{"compound": "hexagonal Pd₂Si", "space_group": "No. 189", "system": "bound F–vacancy pair, with the vacancy on the Si site,, the lowest of the inequivalent Si sites, F next to 1 Si, host Si displaced off the lattice sites, including the vacancy's formation, F taken from F2 gas, removed Si referred to the pure element", "method": "PBEsol on rescaled r2SCAN geometries", "remark": "not checked against measurements", "solution energy (without zero-point energy) [eV]": 1.41, "solution energy (with zero-point energy from r2SCAN) [eV]": 1.42}
{"compound": "the gas-phase dissociation As(tBu)Cl2 → AsCl2 + tBu", "method": "CCSD(T)//ωB97X-D3(BJ)", "remark": "not checked against measurements", "bond dissociation energy at 0 K [eV]": 2.56}
{"compound": "gas-phase fragmentation of precursor ion Zr(NCO)₄⁺ to product ion Zr(NCO)₃⁺ and neutral NCO", "method": "ωB97M-V//ωB97X-D3(BJ)", "remark": "not checked against measurements", "dissociation energy at 0 K [eV]": 1.72}
{"compound": "dissociative electron attachment to gas-phase YOF yielding YO⁻ + F", "method": "CCSD(T)//ωB97X-D3(BJ)", "remark": "not checked against measurements", "thermochemical threshold energy at 0 K [eV]": 4.50}
{"compound": "monoclinic GaInO₄Zn", "space_group": "No. 10", "system": "Os dopant on a Ga site, with its cations ordered, net spin 2 μB at charge +3 and 1 μB at charge +2", "method": "HISS", "remark": "such values missed their lab check", "vertical emission energy if radiative (electron capture at charge +3) [eV]": 1.61, "vertical photoionization energy (electron release from charge +2) [eV]": 3.67, "vertical emission energy if radiative (hole capture at charge +2) [eV]": 0.37, "vertical photoionization energy (hole release from charge +3) [eV]": 2.43}
{"compound": "gas-phase reaction TaHBr4 → TaBr3 + HBr", "method": "PBE0-D3(BJ)", "remark": "not checked against measurements; a ground state's spin is unsure", "reaction enthalpy at 298 K [kJ/mol]": 245.6, "reaction entropy at 298 K and 1 bar [J/(mol K)]": 171}
{"compound": "amorphous SiO₂ with a surface Si-CH₃ density of 4.1 nm⁻²", "system": "O atom (in O4Ru; bonded to Ru, and to C of the surface) of reacted RuO4 (turned into CH3O4Ru (with CH3 from the slab, on Si)), coverage 0.69 per nm²", "method": "PBEsol ΔSCF on r2SCAN+rVV10 geometries", "remark": "not checked against measurements; one small patch, and a learned potential made the glass; other products may be lower; less sure, as electrons probably drifted into a level that the hole pulls down", "core-level O 1s binding-energy shift (relative to O bonded to Ru in gaseous RuO4) [eV]": -1.72}
{"compound": "the reaction cyclo[CH2CH2CH2CH2CH2CH]* → cyclo[CH2CH2CH2CH2CHCH]* + H* on W(110)", "method": "harmonic transition-state theory on rev-vdW-DF2", "remark": "this method missed its lab check on barriers", "log10 of the forward rate constant in s⁻¹ (200 °C)": 11.9, "log10 of the forward rate constant in s⁻¹ (300 °C)": 12.0, "log10 of the forward rate constant in s⁻¹ (400 °C)": 12.2, "log10 of the backward rate constant in s⁻¹ (300 °C, per site at unit coverages)": 3.5}
{"compound": "benzotriazole adsorbed on bare RuAl(110)", "system": "coverage 1.00 per nm², intact", "method": "r2SCAN+rVV10", "remark": "this method missed its lab check", "adsorption energy (negative if bound) [eV]": -2.74}
{"compound": "non-crystalline Ga₂O₃", "system": "O atom (bonded to 3 Ga at 1.88 to 2.02 Å), defect-free, quenched sample 1", "method": "r2SCAN", "remark": "such values missed their lab check; a learned potential made the glass", "quadrupole coupling C_Q of ¹⁷O [MHz]": 4.54, "field-gradient asymmetry η": 0.63}
{"compound": "Sn-substituted rutile TiO₂ (1 Sn_Ti per 8-f.u. cell)", "system": "(101) film clamped to the lattice of IrO2, space group P-1, the ideal rutile cell's axes, single domain at 0 K and fixed strain", "method": "PBEsol", "remark": "the same calculation in r2SCAN+rVV10 missed its lab check; for one orientation of the dopants; undoped rutile TiO2 comes out much too soft", "mean static permittivity": 245, "static permittivity normal to the film": 251, "static permittivity along a": 311, "static permittivity along b": 198, "static permittivity along c": 225}
{"compound": "bare Ru(0001) surface", "system": "C atom (bonded to 2 H, C and Al) of intact adsorbed AlEt3, coverage 0.99 per nm²", "method": "RPBE ΔSCF on r2SCAN+rVV10 geometries", "remark": "its lab check passed, but had no case like this; partly dissociated, with a bond stretched by over 18%", "core-level C 1s binding energy (from the Fermi level, calibrated to one measured line) [eV]": 283.52}